First-principles data

amorphous InGaZnO4 of low density (5.53 g/cm³), O atom (neighbours Ga at 1.86 Å (which has 4 O), Ga at 1.88 Å (4 O), In at 2.13 Å (5 O)), defect-free, quenched sample 4, 1 eV broadening, energy scale calibrated to ZnO's measured peak; r2SCAN with a full core hole (remark: not checked against measurements; a learned potential made the glass); peak cross-section of the O K-edge absorption (1st of 2 peaks): 1.20 Mb; peak cross-section of the O K-edge absorption (2nd of 2 peaks): 1.25 Mb